DFT results

At the r2SCAN+rVV10 level, Mo3Ni (Pm-3n) shows a volume of 14.3 A^3/atom.
At the PET-OMat-S (machine-learned potential) level, WTaGe2Si2 (Amm2) shows a volume of 15.0 A^3/atom.
According to r²SCAN, LaAg3Au (Imm2) has a density of 10.05 g/cm3, an average nearest-neighbor distance of 2.751 Å, a lattice parameter a of 4.934 Å, a unit-cell parameter b of 6.660 Å, a cell length c of 6.633 Å and a mean Au–neighbor distance (9 nearest neighbors) of 2.996 Å.
At the r2SCAN+D3(BJ) level, TaMo3S4Se4 (P3m1) shows a single-crystal elastic constant C33 of 55.31 GPa, a single-crystal elastic constant C44 of 14.62 GPa and a polycrystalline Poisson's ratio ν (Hill average) of 0.235.
According to r2SCAN+D3(BJ)-ATM, YAgSe2 (P-42_1m) has a mean high-frequency relative permittivity of 7.913 and a n_avg (long-wavelength limit, mean over directions) of 2.813.
According to LDA, ordered BeZn1.5Cd0.5SeSTe (P1) (remark: doubtful: it includes the strain energy of another functional's geometry) has an E_mix (ref. Be2Zn3CdSe4Te2 and Be2Zn3CdS4Te2, both P1) of 11.31 meV atom⁻¹.
At the r²SCAN level, ordered Mg0.5Zn0.5S0.25Te0.75 (Pmm2) shows a theoretical band-gap energy of 1.63 eV.
At the r²SCAN level, Ca3CuAg2 (P4/mmm) shows a volume of 24.0 A^3/atom.
According to SevenNet-l3i5 (machine-learned potential), Lu2NiZn (Amm2) has a heat of formation of -0.40 eV per atom.
According to GGA-PBEsol, famatinite Cu3SbS4 (I-42m) (under biaxial strain of +1.6% in the (100) plane) has a density of states within about 0.2 eV of the Fermi energy of 0.281 states/eV per atom, a strain energy of 2.456 meV atom⁻¹ and an average in-plane stress (σ_xx + σ_yy)/2 (tensile > 0) of 1.280 GPa.
According to WC, WV2C3 (Amm2) has a net magnetic moment μ of 0.09 Bohr magnetons per atom.
At the r²SCAN level, Nb5Hf (C2/m) shows an average nearest-neighbor distance at the 8-coordinate Hf site of 2.965 Å.
According to GGA-PBEsol, WAl5 (R32) (remark: without LO-TO splitting) has a maximum zone-center phonon frequency (no LO-TO splitting) of 405 1/cm.
According to r²SCAN, FrKBrCl (P2/m) has a density of 3.839 g/cm3, an average nearest-neighbor distance of 3.363 Å, a lattice parameter a of 8.357 Å, a unit-cell parameter b of 4.820 Å, a cell length c of 8.571 Å and a ∠(a, c) of the conventional cell of 108.9 deg.
According to GGA-PBEsol, ordered Ge0.5Si0.5O2 (C222_1) has a lowest zone-center optical phonon frequency (negative if imaginary) of 58.96 1/cm.
At the LDA level, Ba2ZrTiN4 (P4mm) (+2.4% biaxial strain in the (001) plane) shows a lowest zone-center optical phonon frequency (negative if imaginary) of 77.55 1/cm.
At the BEEF-vdW level, V2Co (I4/mcm) shows a density of states within about 0.2 eV of the Fermi energy of 1.167 states/eV per atom, a Hill shear modulus of 63.65 GPa, an E_VRH of 172.9 GPa, a single-crystal elastic constant C11 of 293.1 GPa, a single-crystal elastic constant C12 of 178.7 GPa and a single-crystal elastic constant C13 of 133.3 GPa.
At the GGA-PBEsol level, ZrTi2CuIn2 (I4/mmm) shows a lowest zone-center optical phonon frequency (negative if imaginary) of 65.48 1/cm.
At the LDA level, RbRhO2 (R-3m) shows a lowest zone-center optical phonon frequency (negative if imaginary) of 110.4 1/cm.
According to GGA-PBEsol, Sr4NBiO (I4mm) has a lowest zone-center optical phonon frequency (negative if imaginary) of -125.2 1/cm.
At the GGA-PBEsol level, BaIrRhC2 (I-4m2) (in the BaIrRhB2 lattice) shows an ab-plane electron-phonon resistivity at 300 K of 149.7 uOhm cm, a ρ_ph(300 K) along c of 66.00 uOhm cm, an electron-phonon coupling strength λ of 0.932 and an electronic mean free path ℓ at 300 K of 3.158 nm.
Experiment gives SrAl2O4 (P21) a refractive index of 1.663 (at 589 nm, greatest principal value). At the HSE06+BSE level, SrAl2O4 (P6322) shows a n(589 nm) with excitonic effects of 1.765.
According to GGA-PBEsol, In2Te (R-3m) has a lowest zone-center optical phonon frequency (negative if imaginary) of 46.80 1/cm.
According to HSE, ordered Ba0.5Ca0.5BiO2I (Amm2) has a volume of 23.7 A^3/atom.
At the r²SCAN level, Pb4GeSn3 (Amm2) shows a density of 7.076 g/cm3, an average nearest-neighbor distance of 2.822 Å, a lattice parameter a of 4.702 Å, a unit-cell parameter b of 9.328 Å, a cell length c of 13.46 Å and an average nearest-neighbor distance at the 4-coordinate Pb site of 2.930 Å.
At the r²SCAN level, Rb2K3AgO2Te (Pmm2) (under biaxial strain of +3% in the (100) plane) shows a strain energy of 8.519 meV atom⁻¹ and an average in-plane stress (σ_xx + σ_yy)/2 (tensile > 0) of 1.340 GPa.
At the HSE level, NbWSbP (Imm2) shows a heat of formation of -0.28 eV per atom.
According to HISS, CuAlGaS3Br (Cm) (under +4.5% shear between [001] and [010]) has a theoretical band-gap energy of 3.03 eV.
According to HSE, Be3ZnSeTe3 (Pm) (under biaxial strain of +2% in the (100) plane) has a longest Se–neighbour distance in the first coordination sphere of 2.485 Å and an ε_zz (z normal to the (100) plane) of -0.899 %.
At the HSE level, ZnAl2GeN4 (I-42m) shows a volume of 10.8 A^3/atom.
At the HSE level, Ca2Pb3O8 (C2/m) (P = 15 GPa) shows a theoretical band-gap energy of 2.86 eV.
At the GGA-PBEsol level, SrPd2Ga3 (P6/mmm) shows a bulk elastic modulus of 96 GPa.